Simulation summary

## ordered BeTe0.75Se0.25 (P-4m2, No. 115)
HSE results
calculated minimum direct band gap: 2.63 eV

## francium bismuth copper fluoride (Fr2BiCu3F11) (Cm, No. 8)
r2SCAN+U results
E(lowest collinear) − E(spin spiral): 1.3 meV per magnetic atom
angular deviation δθ from collinearity for the nearest twisted spin pair in the magnetic spiral: 73 deg

## lithium iron iridium arsenide (Li3Fe2IrAs3) (Pmmn, No. 59)
r²SCAN results
G: 37 GPa
modulus of elasticity: 92 GPa

## CaSc2Ni (Pmc21)
r²SCAN results
maximum local magnetic moment: 0.08 μB
J_s: 0.03 T
absolute spin polarisation at the Fermi level: 5 %